DFT results

| Crystal | Space group | Method | Result |
|---|---|---|---|
| Rb2CdSnBr6 | R-3 | r2SCAN+rVV10 | formation enthalpy -1.36 eV atom⁻¹ |
| SrAl4O7 | Pmn21 | r²SCAN | electron effective mass along [010] 0.43 m0; a-axis electron effective mass 0.44 m0; electron effective mass along c 0.44 m0 |
| Ca4IrZn3 | Pmm2 | r²SCAN | σ_abs/V for a small spherical nanoparticle in water at λ = 400–700 nm 30 μm²/μm³; σ_abs/V for a small spherical nanoparticle in water at λ = 700–1350 nm 6.6 μm²/μm³ |
| LiSbBr4 | P2/m | HSE06 | calculated energy gap 2.42 eV |